DFT results

- Ta2LiAgO6 [Cmmm]: DFT (PBE) density 7.845 g/cm³, mean distance to the closest neighbouring atom 2.095 angstrom, lattice constant a 7.789 angstrom, unit-cell edge length b 7.829 angstrom, cell length c 3.976 angstrom, average of the 8 shortest interatomic distances from the Ag site 2.637 angstrom
- ordered ZnS0.6Te0.4 [I4/mmm]: DFT-LDA density 6.012 g/cm³, mean distance to the closest neighbouring atom 2.442 angstrom, lattice constant a 3.661 angstrom, cell length c 27.95 angstrom, average of the 6 shortest interatomic distances from the Zn site 2.656 angstrom
- BSbO4 [P6422]: DFT (PBE) density 3.650 g/cm³, mean distance to the closest neighbouring atom 1.545 angstrom, lattice constant a 5.172 angstrom, cell length c 11.58 angstrom, minimum nearest-neighbour distance for B 1.479 angstrom
- Al3In2P2As3 [Imm2]: DFT (PBEsol) density 4.166 g/cm³, mean distance to the closest neighbouring atom 2.458 angstrom, lattice constant a 4.068 angstrom, unit-cell edge length b 4.068 angstrom, cell length c 28.77 angstrom, average of the 4 shortest interatomic distances from the In site 2.570 angstrom